Calculated properties

## MgYAl, (10-10) film, ~9 Å thick, outermost Y replaced by La
mBEEF results
vacuum work function: 3.17 eV

## HfLi3AuHg (P3m1)
GGA-PBEsol results
D(E) averaged from about 0.4 eV below to about 0.4 eV above E_F: 0.536 states/eV per atom
maximum zone-centre phonon frequency ω_max of the modelled cell: 366.5 cm⁻¹

## Ti2Ru4PtAl3 (Cm)
GGA-PBEsol results
remark: doubtful: it relaxed to a cell whose proportions differ from the given one's by over 8%
D(E) averaged from about 0.4 eV below to about 0.4 eV above E_F: 0.366 states/eV per atom

## In7AlAs8 (R3m)
HSE06 results
calculated widest gap in the density of states around E_F: 0.575 eV
calculated energy gap between occupied and unoccupied states: 0.575 eV

## Ca2Pd3Bi (R-3m)
GGA-PBEsol results
elastic constant C33: 149.8 GPa
elastic constant C44: 24.56 GPa
Poisson's ratio (Voigt–Reuss–Hill average): 0.331

## Ga5P3Sb2 (Imm2), (010)-oriented surface, film 10.1 angstroms in thickness
r²SCAN results
ionization energy: 4.87 eV

## La2Ru2GeSi (P4mm), Al substituting for Si, 1 in 4
GGA-PBEsol results
D(E) averaged from about 0.4 eV below to about 0.4 eV above E_F: 0.721 states/eV per atom

## Na5AuCl4 (C2/m)
GGA-PBEsol results
atomic volume: 22.8 Å3/atom